Simulation summary

With HSE06, we obtain for CuMg2AlSe4 (I-4) a magnetic moment per atom of 0.00 μB per atom.